Simulation summary

At the GGA-PBEsol level, a neutral N vacancy in Ti4SnBiN2 in P-6m2 (32-atom cell) shows a near-Fermi-level density of states (DOS, window half-width ≈ 0.4 eV) of 0.672 states/eV per atom. At the DFT-LDA level, Hf substituting for Zr (6-fold site) in Sc2Zr3C4 in C2/m (1 in 9) (remark: doubtful: it includes the strain energy of another functional's geometry) shows a substitutional energy of -0.18 eV. At the GGA-PBEsol level, Pd5Au6 in C2/m shows a length of lattice vector a of 14.61 angstrom, a length of lattice vector b of 10.44 angstrom and a lattice parameter c of 7.506 angstrom. At the GGA-PBEsol level, YScAlInN4 in Cm shows a volume per atom of 11.6 Å³ per atom. According to GGA-PBEsol, a neutral Sc-on-Ga antisite defect (site 2 of 3) in Sc$_{4}$PdGa$_{3}$ in Pmm2 (32-atom cell) has a near-Fermi-level density of states (DOS, window half-width ≈ 0.4 eV) of 0.857 states/eV per atom. According to r²SCAN, Ga4AlBN4BiSb in Cm has a formation energy per atom of -0.04 eV atom⁻¹. According to WC, Cu incorporated on the Zn sublattice in Pt$_{2}$ZnGa$_{2}$ in P$\bar{3}$m1 (1 in 6) (remark: doubtful: it includes the strain energy of another functional's geometry) has a substitutional energy of 0.77 eV. According to GAM, Bi incorporated on the Te sublattice in AgHg$_{2}$InTe$_{4}$ in I$\bar{4}$2m (1 in 16) (remark: doubtful: it includes the strain energy of another functional's geometry) has a substitutional energy of 1.19 eV. According to r2SCAN+rVV10, Cu incorporated on the Al sublattice (site 2 of 2) in D022 niobium trialuminide (1 in 27) has a substitutional energy of 0.81 eV. According to r²SCAN, a neutral Rb-on-Ag antisite defect in RbKAgP in P2$_{1}$/m (32-atom cell, from the pure elements) has a ΔE$_{f}$ of 1.73 eV. At the SCAN+rVV10 level, Ga incorporated on the Co sublattice in CoPtF$_{6}$ in R$\bar{3}$ (1 in 4) (remark: doubtful: the moment doesn't fit the electron count, so bands are partly filled on this k-mesh) shows a calculated maximum bandgap in the neighbourhood of the Fermi energy of 0.799 eV and a calculated energy gap between occupied and unoccupied states of 0.000 eV. At the r²SCAN level, the (110) surface of Y2ScCu3 in P4/mmm (9.5 Å film) shows a work function φ of 3.30 eV. According to r2SCAN+D3(BJ), a neutral missing Sn atom (site 4 of 4) in Sn$_{4}$S$_{7}$Te in Pm (24-atom cell) has a mean outward relaxation of the nearest neighbours around the defect of -0.009 angstrom and a maximum atomic displacement in the host lattice of 1.642 angstrom. At the r²SCAN level, the (110) surface plane of MoPt$_{2}$SiGe$_{2}$ in Pmc2$_{1}$ (9.9 Å film) shows an average nearest-neighbor distance of 2.448 angstrom, a slab thickness between the outermost nuclei of 9.490 angstrom and a separation of the closest pair of atoms of 2.382 angstrom. At the r²SCAN level, CsK$_{2}$CdF$_{5}$ in Immm shows a formation energy per atom of -2.81 eV atom⁻¹. According to mBEEF, a neutral missing Rb atom in CsRbAg$_{2}$HfSe$_{4}$ in P2 (36-atom cell) has a calculated maximum bandgap in the neighbourhood of the Fermi energy of 2.353 eV and a calculated energy gap between occupied and unoccupied states of 0.000 eV. At the r2SCAN+SOC level, HfZr$_{3}$Zn$_{2}$In$_{5}$ in Pm shows a formation energy per atom of -0.37 eV atom⁻¹. At the GGA-PBEsol level, Pt$_{7}$Ni$_{2}$ in P$\bar{3}$1m shows a c$_{13}$ of 193.4 GPa, a c$_{33}$ of 405.7 GPa, a c$_{44}$ of 77.95 GPa, a largest single-site spin moment (m$_{max}$) of 0.861 μB, a VRH Poisson's ratio of 0.348 and a longitudinal wave velocity of the polycrystalline aggregate of 4.501 km/s. At the r2SCAN+rVV10 level, InClBr$_{2}$ in P1 shows a calculated E$_{g}$^dir of 3.327 eV. According to RS-DDH, Cs$_{2}$AgAs in Cmcm has a calculated maximum bandgap in the neighbourhood of the Fermi energy of 1.881 eV and a calculated energy gap between occupied and unoccupied states of 1.881 eV. According to GGA-PBEsol, Co$_{2}$Cu$_{5}$Al in R$\bar{3}$m has a c$_{13}$ of 94.88 GPa, a c$_{33}$ of 302.4 GPa, a c$_{44}$ of 59.64 GPa, a largest single-site spin moment (m$_{max}$) of 1.573 μB and a VRH Poisson's ratio of 0.317. According to GGA-PBEsol, the (100) surface plane of BaPdSi$_{3}$ in I4mm (6.6 Å film) has a work function φ of 3.66 eV. According to HSE, F incorporated on the O sublattice (site 3 of 12) in Sr$_{3}$LaTa$_{2}$Fe$_{2}$O$_{12}$ in P1 (4.17% F) has a near-Fermi-level density of states (DOS, window half-width ≈ 0.4 eV) of 0.003 states/eV per atom, a net spin magnetisation per cell of 17 μB and a largest single-site spin moment (m$_{max}$) of 4.183 μB. According to r²SCAN, TaV$_{3}$O$_{10}$ in P1 has a volume per atom of 10.7 Å³ per atom.